First-principles data

Calculations on Fe4SiO9PF (P2/m) with r²SCAN+U yield a magnetic moment of 0.00 Bohr magnetons per atom.
With optB86b-vdW, we obtain for Se8IBr (P1) a magnetic moment of 0.00 Bohr magnetons per atom.
With PBE, we obtain for Rh2CrSb (I4/mmm) a magnetic moment of 0.00 Bohr magnetons per atom.
With r²SCAN, we obtain for V2TiB2 (Cmmm) a magnetic moment of 0.00 Bohr magnetons per atom.
With r²SCAN+U, we obtain for RuFe3Li4O8 (Pm) a magnetic moment of 0.00 Bohr magnetons per atom.
Calculations on LiF (P63/mmc) with r²SCAN yield a magnetic moment of 0.00 Bohr magnetons per atom.
Calculations on SrLiSb (Pnma) with r²SCAN yield a magnetic moment of 0.00 Bohr magnetons per atom.
Calculations on RbTiC2O6 (P63/mmc) with r²SCAN+rVV10 yield a magnetic moment of 0.00 Bohr magnetons per atom.
Calculations on ZrRb3BBr10 (R3m) with r²SCAN yield a magnetic moment of 0.00 Bohr magnetons per atom.
With r²SCAN, we obtain for Rh3H8 (Cmmm) a magnetic moment of 0.00 Bohr magnetons per atom.
With r²SCAN+rVV10, we obtain for Na2NH5 (Cm) a magnetic moment of 0.00 Bohr magnetons per atom.
Calculations on SnUPa2 (I4/mcm) with r²SCAN yield a magnetic moment of 0.00 Bohr magnetons per atom.
Calculations on Zn2Mg3Ba (P6/mmm) with r²SCAN yield a magnetic moment of 0.00 Bohr magnetons per atom.
Calculations on WTi3B6 (Amm2) with r²SCAN yield a magnetic moment of 0.00 Bohr magnetons per atom.
Calculations on AuCa2H3 (P-3m1) with r²SCAN yield a magnetic moment of 0.00 Bohr magnetons per atom.
Calculations on CoCsO2 (I41/amd) with r²SCAN+U yield a magnetic moment of 0.00 Bohr magnetons per atom.